Calculated properties

- β-Si3N4(0001) with 6.0 NH2 and 6.0 NH per nm², surface N atom (bonded to H and Si, and to Si of the adsorbate; donating an H bond to N; level with the adsorbate-free surface's top heavy atom) beside the adsorbed product of the step N-H* + Si2H6 → N-SiH3* + SiH4, coverage 0.67 per nm²: r2SCAN+rVV10 (remark: the product may have lower forms) bond distance R(N–H) 1.02 Å, bond distance R(N–Si) 1.73 Å, distance from surface N to the bonded Si atom of the adsorbate 1.71 Å, H-to-acceptor separation in the H bond donated to nitrogen 2.03 Å